crystal & symmetry & case & method & remark & result & measured \\
\hline
CaSc2CSn & P4/mmm & - & PET-OMAD-S (machine-learned potential) & - & shear modulus (VRH average) 72.35 GPa; VRH-averaged elastic modulus E 168.8 GPa; elastic constant C11 200.2 GPa; elastic constant C12 51.09 GPa; elastic constant C13 22.24 GPa; elastic constant C33 173.1 GPa & - \\
Co3RhRu3 & R3m & - & MACE-MPA-0 (machine-learned potential) & - & shear modulus (VRH average) 141.3 GPa; VRH-averaged elastic modulus E 357.6 GPa; elastic constant C11 490.0 GPa; elastic constant C12 180.4 GPa; elastic constant C13 127.7 GPa; elastic constant C33 446.0 GPa & - \\
Fe2Au6Ag & C2/m & - & EAM (force field) & - & shear modulus (VRH average) 44.13 GPa; VRH-averaged elastic modulus E 122.0 GPa; Voigt-Reuss-Hill Poisson ratio ν_VRH 0.382; longitudinal wave velocity of the polycrystalline aggregate 3.744 km/s; transverse wave speed c_T in a polycrystalline solid 1.634 km/s; Θ_D (elastic) 219.7 K & - \\
As2Ba3P & P-62m & - & PET-OMat-S+D3(BJ) (machine-learned potential) & - & shear modulus (VRH average) 15.82 GPa; VRH-averaged elastic modulus E 41.42 GPa; elastic constant C11 52.00 GPa; elastic constant C12 30.17 GPa; elastic constant C13 26.62 GPa; elastic constant C33 54.81 GPa & - \\
Cd2SeTe & P-4m2 & - & DFT-LDA & - & shear modulus (VRH average) 15.53 GPa; VRH-averaged elastic modulus E 42.24 GPa; energy relative to the Pmn21 phase 4.58 meV per atom; Voigt-Reuss-Hill Poisson ratio ν_VRH 0.360; longitudinal wave velocity of the polycrystalline aggregate 3.474 km/s & - \\
Al2Co3Ga & I4/mmm & I4/mmm order with 67% unlike pairs & SevenNet-0 (machine-learned potential) & - & shear modulus (VRH average) 69.16 GPa; VRH-averaged elastic modulus E 184.8 GPa; max. Γ phonon freq. (computed cell) 325.1 cm-1; total energy with respect to the P4/mmm-ordered phase 5.631 meV per atom; Voigt-Reuss-Hill Poisson ratio ν_VRH 0.336; longitudinal wave velocity of the polycrystalline aggregate 6.286 km/s & - \\
Hg3Cd5S7Se & P3m1 & - & PET-MAD-S 1.6 (machine-learned potential) & - & shear modulus (VRH average) 13.69 GPa; VRH-averaged elastic modulus E 38.00 GPa; elastic constant C11 76.92 GPa; elastic constant C12 50.58 GPa; elastic constant C13 41.59 GPa; elastic constant C33 86.41 GPa & - \\
CrFePt2 & C2/m & - & PET-OMat-S (machine-learned potential) & - & shear modulus (VRH average) 105.9 GPa; VRH-averaged elastic modulus E 276.7 GPa; max. Γ phonon freq. (computed cell) 268.1 cm-1; total energy with respect to the Pmm2-ordered phase -5.022 meV per atom; Voigt-Reuss-Hill Poisson ratio ν_VRH 0.306; longitudinal wave velocity of the polycrystalline aggregate 4.938 km/s & - \\
MgSnBr6 & P312 & - & PBEsol+D3(BJ) & - & shear modulus (VRH average) 18.35 GPa; VRH-averaged elastic modulus E 47.46 GPa; elastic constant C11 61.55 GPa; elastic constant C12 26.87 GPa; elastic constant C13 26.11 GPa & - \\
S4Sn3Te4V & C2 & - & MACE-MPA-0 (machine-learned potential) & - & shear modulus (VRH average) 11.16 GPa; VRH-averaged elastic modulus E 28.97 GPa; Voigt-Reuss-Hill Poisson ratio ν_VRH 0.299; longitudinal wave velocity of the polycrystalline aggregate 2.766 km/s; transverse wave speed c_T in a polycrystalline solid 1.482 km/s; Θ_D (elastic) 161.3 K & - \\
BeSe & P-3m1 & - & rev-vdW-DF2 & - & shear modulus (VRH average) 20.37 GPa; VRH-averaged elastic modulus E 51.41 GPa; elastic constant C11 135.1 GPa; elastic constant C12 35.78 GPa; elastic constant C13 5.17 GPa & - \\
MnNiSi4 & P4/mmm & - & MACE-MPA-0 (machine-learned potential) & - & shear modulus (VRH average) 78.13 GPa; VRH-averaged elastic modulus E 201.7 GPa; elastic constant C11 221.9 GPa; elastic constant C12 115.7 GPa; elastic constant C13 119.5 GPa; elastic constant C33 313.9 GPa & - \\
PtRuW2 & P4/mmm & - & PET-OMat-S (machine-learned potential) & - & shear modulus (VRH average) 157.0 GPa; VRH-averaged elastic modulus E 399.2 GPa; elastic constant C11 414.4 GPa; elastic constant C12 261.0 GPa; elastic constant C13 194.5 GPa; elastic constant C33 494.2 GPa & - \\
HfMn4W & P-3m1 & - & MACE-MPA-0 (machine-learned potential) & - & shear modulus (VRH average) 68.23 GPa; VRH-averaged elastic modulus E 184.0 GPa; elastic constant C11 304.0 GPa; elastic constant C12 160.6 GPa; elastic constant C13 149.8 GPa; elastic constant C33 293.7 GPa & - \\
Ag2Cl6LuNa & R3 & at 6 GPa & DFT (PBEsol) & - & shear modulus (VRH average) 2.75 GPa; VRH-averaged elastic modulus E 8.14 GPa; elastic constant C11 64.29 GPa; elastic constant C12 52.68 GPa; elastic constant C13 61.69 GPa & - \\
BeGeNa2Sb2 & P3m1 & - & DFT (PBEsol) & - & shear modulus (VRH average) 17.28 GPa; VRH-averaged elastic modulus E 44.13 GPa; elastic constant C11 95.93 GPa; elastic constant C12 27.24 GPa; elastic constant C13 11.54 GPa & - \\
Ca2Co3Zn & R-3m & - & SevenNet-0 (machine-learned potential) & - & shear modulus (VRH average) 23.34 GPa; VRH-averaged elastic modulus E 63.29 GPa; elastic constant C11 122.2 GPa; elastic constant C12 65.43 GPa; elastic constant C13 50.23 GPa; elastic constant C33 94.53 GPa & - \\
BeMg3SeTe3 & Amm2 & - & MACE-MPA-0+D3(BJ) (machine-learned potential) & - & shear modulus (VRH average) 16.66 GPa; VRH-averaged elastic modulus E 45.33 GPa; Voigt-Reuss-Hill Poisson ratio ν_VRH 0.360; longitudinal wave velocity of the polycrystalline aggregate 4.368 km/s; transverse wave speed c_T in a polycrystalline solid 2.041 km/s; Θ_D (elastic) 224.7 K & - \\
La9Ni2Sn3 & P-3m1 & - & PET-OMat-S (machine-learned potential) & - & shear modulus (VRH average) 17.10 GPa; VRH-averaged elastic modulus E 44.59 GPa; elastic constant C11 60.78 GPa; elastic constant C12 26.55 GPa; elastic constant C13 25.77 GPa; elastic constant C33 63.46 GPa & - \\
F6LiRbZr & P312 & - & DFT (PBEsol) & - & shear modulus (VRH average) 11.42 GPa; VRH-averaged elastic modulus E 29.87 GPa; elastic constant C11 47.06 GPa; elastic constant C12 21.88 GPa; elastic constant C13 16.32 GPa & - \\
TiTcNiAl & F-43m & on the lattice of TiTcPtAl & PET-OMat-S (machine-learned potential) & - & shear modulus (VRH average) 70.34 GPa; VRH-averaged elastic modulus E 178.9 GPa; elastic constant C11 223.2 GPa; elastic constant C12 83.97 GPa; elastic constant C44 70.84 GPa; Voigt-Reuss-Hill Poisson ratio ν_VRH 0.271 & - \\
InCuS & Pnma & - & MACE-MPA-0 (machine-learned potential) & doubtful: it relaxed to a cell whose proportions differ from the given one's by over 8% & shear modulus (VRH average) 14.99 GPa; VRH-averaged elastic modulus E 40.42 GPa; max. Γ phonon freq. (computed cell) 250.5 cm-1; Voigt-Reuss-Hill Poisson ratio ν_VRH 0.348; longitudinal wave velocity of the polycrystalline aggregate 3.323 km/s; transverse wave speed c_T in a polycrystalline solid 1.602 km/s & - \\
GeO4V & I-4 & - & MACE-MPA-0 (machine-learned potential) & doubtful: it relaxed to a cell whose proportions differ from the given one's by over 8% & shear modulus (VRH average) 10.23 GPa; VRH-averaged elastic modulus E 25.96 GPa; elastic constant C11 39.82 GPa; elastic constant C12 -3.10 GPa; elastic constant C13 15.44 GPa; elastic constant C33 39.36 GPa & - \\
BiCuHf2N4 & Cmcm & - & PET-OMat-S (machine-learned potential) & - & shear modulus (VRH average) 40.54 GPa; VRH-averaged elastic modulus E 104.0 GPa; Voigt-Reuss-Hill Poisson ratio ν_VRH 0.283; longitudinal wave velocity of the polycrystalline aggregate 3.555 km/s; transverse wave speed c_T in a polycrystalline solid 1.955 km/s; Θ_D (elastic) 273.0 K & - \\
Al & - & - & HSE06 hybrid DFT & doubtful: the k-mesh, or the interpolation on it, may be too coarse & shear modulus (VRH average) 23.08 GPa; VRH-averaged elastic modulus E 63.29 GPa & shear modulus 25 GPa, Young's modulus 70 GPa (bulk) \\
MgO6Sc2Si & R-3 & - & DFT (PBEsol) & - & shear modulus (VRH average) 93.00 GPa; VRH-averaged elastic modulus E 231.9 GPa; elastic constant C11 337.0 GPa; elastic constant C12 131.4 GPa; elastic constant C13 54.47 GPa & - \\
CuTa4Ti5 & P4/mmm & - & MACE-MPA-0 (machine-learned potential) & - & shear modulus (VRH average) 15.40 GPa; VRH-averaged elastic modulus E 44.38 GPa; elastic constant C11 141.0 GPa; elastic constant C12 138.9 GPa; elastic constant C13 118.0 GPa; elastic constant C33 126.3 GPa & - \\
ZrNiGe & P4/nmm & - & MACE-MPA-0 (machine-learned potential) & - & shear modulus (VRH average) 75.20 GPa; VRH-averaged elastic modulus E 192.7 GPa; elastic constant C11 223.6 GPa; elastic constant C12 98.09 GPa; elastic constant C13 116.2 GPa; elastic constant C33 213.6 GPa & - \\
Cl6IrLiTl & P312 & - & MACE-MPA-0 (machine-learned potential) & doubtful: it relaxed to a cell whose proportions differ from the given one's by over 8% & shear modulus (VRH average) 5.57 GPa; VRH-averaged elastic modulus E 14.43 GPa; elastic constant C11 23.19 GPa; elastic constant C12 11.61 GPa; elastic constant C13 6.90 GPa; elastic constant C33 14.31 GPa & - \\
BeMnO2 & I-42d & on the lattice of BeMgO2 & DFT (PBEsol) & - & shear modulus (VRH average) 61.77 GPa; VRH-averaged elastic modulus E 168.1 GPa; elastic constant C11 287.9 GPa; elastic constant C12 177.4 GPa; elastic constant C13 176.8 GPa; elastic constant C33 206.6 GPa & - \\
CaO3W & Imma & - & SevenNet-0 (machine-learned potential) & - & shear modulus (VRH average) 30.95 GPa; VRH-averaged elastic modulus E 86.85 GPa; max. Γ phonon freq. (computed cell) 643.5 cm-1; Voigt-Reuss-Hill Poisson ratio ν_VRH 0.403; longitudinal wave velocity of the polycrystalline aggregate 5.212 km/s; transverse wave speed c_T in a polycrystalline solid 2.099 km/s & - \\
C6H8Cl4Hg2N2 & P-1 & - & PET-MAD-S 1.6+D3(BJ) (machine-learned potential) & - & shear modulus (VRH average) 4.70 GPa; VRH-averaged elastic modulus E 12.56 GPa; Voigt-Reuss-Hill Poisson ratio ν_VRH 0.337 & - \\